Simulation summary

crystal & symmetry & theory & computed band-gap energy (incl. SOC) [eV] \\
\hline
PdBiSb & P4/nmm & r2SCAN+rVV10 & 0.00 \\
UMnAsN & P4/nmm & r2SCAN & 0.00 \\
Ba₃Pb₂SbO₉ & P-1 & r2SCAN & 0.00 \\
Y₅CuTe₄ & I4/m & HSE06 & 0.00 \\
BaPtZn & P-6m2 & r2SCAN & 0.00 \\
Mg₅Pt₂AgIn₂ & P4/mbm & r2SCAN & 0.00 \\
Fe₃IrPt₆ & P2₁/m & r2SCAN & 0.00 \\
MgTiAu₂ & Fm-3m & r2SCAN & 0.00 \\